Calculated properties

With DFT-PBEsol, we obtain for rhombohedral Mg3Ga(0001) surface in R-3m (9.9 Å thick) a calculated electronic band gap of 0.00 eV.
Calculations on tetragonal VNbO4(001) surface in I4_1/a (5.1 Å thick) with BEEF-vdW yield a calculated electronic band gap of 0.00 eV.
With r2SCAN+SOC, we obtain for tetragonal Ta5Ru(110) surface in P4/mmm (11.3 Å thick) a calculated electronic band gap of 0.00 eV.
Calculations on tetragonal Ir3Co4Pt(110) surface in P4mm (5.6 Å thick) with DFT-HSE06 yield a calculated electronic band gap of 0.00 eV.
With PBEsol+DMFT, we obtain for monoclinic Nb2Pt in C2/m a calculated electronic band gap of 0.00 eV. When Nb2Pt (P42/mnm) is measured, the band gap is 0 eV (a metal, no gap).
With SCAN+rVV10, we obtain for monoclinic LaCN2F(110) surface in P2_1/m (12.6 Å thick) a calculated electronic band gap of 3.32 eV.
Calculations on orthorhombic Ca2MgS3 in Immm with DFT-HSE06 yield a calculated electronic band gap of 3.67 eV.
With HISS, we obtain for monoclinic Cs2PbSbH(010) surface in P2_1/m (9.3 Å thick) a calculated electronic band gap of 0.43 eV.
Calculations on tetragonal Ni2Cu(001) surface in I4_1/amd (10.5 Å thick) with HISS yield a calculated electronic band gap of 0.00 eV.
With DFT-HSE06, we obtain for Mn3GeC in I4/mcm (remark: doubtful) a calculated electronic band gap of 0.00 eV.
With DFT-HSE06, we obtain for monoclinic Ca2Ti3O8(110) surface in C2/m (15.7 Å thick) a calculated electronic band gap of 4.47 eV.
Calculations on a sheet of Zr3TaTe8 in R-3m (2 layers) with DFT (LDA) yield a calculated electronic band gap of 0.00 eV.
Calculations on orthorhombic Mn5Fe(100) surface in Cmmm (10.5 Å thick) with DFT-PBEsol (remark: doubtful) yield a calculated electronic band gap of 0.00 eV.
With r2SCAN+rVV10, we obtain for tetragonal Ru3Ir2NiAl2(110) surface in P4/mmm (9.6 Å thick) a calculated electronic band gap of 0.00 eV.
With r2SCAN+SOC, we obtain for cubic CaYAuSn(110) surface in F-43m (10.3 Å thick) a calculated electronic band gap of 0.00 eV.
With DFT-PBEsol, we obtain for orthorhombic PbS2(100) surface in Pnnm (10.8 Å thick) a calculated electronic band gap of 0.65 eV.
Calculations on tetragonal Y2ZnAl(110) surface in P4/mmm (7.5 Å thick) with HSE12+SOC yield a calculated electronic band gap of 0.00 eV.
Calculations on trigonal SrAl2Ge2O8(11-20) surface in P-3 (8.0 Å thick) with DFT-r2SCAN yield a calculated electronic band gap of 2.20 eV.
Calculations on anti-post-perovskite V3PN(110) surface (11.7 Å thick) with HISS yield a calculated electronic band gap of 0.00 eV. In the lab, bulk V3PN (filled Re3B type, Cmcm) shows a band gap of 0 eV (a metal, no gap).
Calculations on rhombohedral RuCo2PtAl4(11-20) surface in R-3m (4.1 Å thick) with DFT-HSE06 yield a calculated electronic band gap of 0.00 eV.
With HSE06+D3, we obtain for a free-standing 2D crystal of monoclinic SiTe in C2 (3 layers thick) a calculated electronic band gap of 0.95 eV. When bulk SiTe (amorphous) is measured, the optical gap is 1.24 eV (mobility edge to mobility edge transition, pump-probe reflectivity).
With DFT (LDA), we obtain for a (0001)-oriented slab of Cr2Mn (around 12 Å thick, {111} surface in the parent cubic setting, substitutional W on the outermost Cr sites) a calculated electronic band gap of 0.00 eV.
Calculations on monoclinic ordered In0.5GaAl0.5O3(110) surface in C2/c (13.0 Å thick) with sX-LDA yield a calculated electronic band gap of 3.49 eV.
Calculations on tetragonal Nb2Au in P4/nmm with DFT-HSE06 yield a calculated electronic band gap of 0.00 eV.